First-principles data

r²SCAN predicts that P substituting for Al at the Σ11 (113)[1-10] symmetric tilt grain boundary in L12 Al3Sc (boundary loaded with 0.9 solute atoms per nm²) has a minimum P-Sc internuclear distance of 2.69 angstrom, a minimum P-Al internuclear distance of 2.79 angstrom, a net Bader charge of the P solute atom of -1.86 e and a dilation normal to the GB plane relative to the clean GB of 0.00 angstrom. LAK with a full core hole on r²SCAN geometries predicts that an O atom (of a hydroxyl; neighbours In at 2.11 Å (which has 5 O), Zn at 2.17 Å (4 O), Zn at 2.19 Å (4 O); H at 0.973 Å; 0.97 Å from the defect) at interstitial H (charge +1; as a hydroxyl; nearest metals In at 2.6 Å, Zn at 2.7 Å, Zn at 2.7 Å, Zn at 2.7 Å and Ga at 3.3 Å) in InGaZnO4 (amorphous, low density, 5.24 g/cm³) (remark: such values missed their lab check; a learned potential made the glass) has an E_onset(with defect) − E_onset(without defect) for the same atom's O K-edge absorption of 2.45 eV and a shift of the intensity-weighted mean energy of the O K-edge absorption vs. the same atom with the defect absent of 0.92 eV.